Simulation summary

Q: What does PBE0 give for B2CS (space group I-42d)?
A: The calculated width of the largest electronic gap close to EF is 2.907 eV and the calculated ε(lowest unoccupied) − ε(highest occupied) is 2.907 eV.

Q: What does mBEEF give for TiCoNiCu(110) surface (space group P4mm) (4.2 Å slab) (remark: doubtful)?
A: The total magnetic moment per atom is 0.25 Bohr magnetons per atom.

Q: What does SOGGA give for a Gd_Nb center in ferroelectric LiNbO3 (space group R3c) (1/8 substitution)?
A: The cell spin magnetic moment is 5 Bohr magnetons and the maximum atom-resolved spin moment is 6.522 Bohr magnetons.

Task: estimate the r2SCAN result for the (110) surface of MnAgZn (space group P4/nmm) (7.9 Å film).
Answer: E_vac − EF 4.68 eV